rev-vdW-DF2 gives a single Pt-for-Mo substitution 1.7 Å deep in the Si-terminated (10-11) slab of hexagonal MoSi$_2$ a height of Pt above the clean surface's top atoms of -1.92 Å, a displacement of Pt from the lattice site of 0.26 Å, a distance from Pt to the nearest Si of 2.48 Å, a Bader charge of Pt of -1.20 e and a largest displacement of a host atom of 0.34 Å.

rev-vdW-DF2 predicts that the TiSi(210) slab with one Pt atom substituted at the Si site 5.0 Å below its Si/Ti-terminated surface (a > c > b) has a height of Pt above the clean surface's top atoms of -4.89 Å, a displacement of Pt from the lattice site of 0.09 Å, a distance from Pt to the nearest Si of 2.40 Å, a distance from Pt to the nearest Ti of 2.60 Å, a Bader charge of Pt of -2.02 e and a largest displacement of a host atom of 0.11 Å.